Calculated properties

Calculations on Zr₂TiHfS₈ (No. 121) with MACE-MPA-0 (machine-learned potential) yield an E_form of -1.23 eV/atom.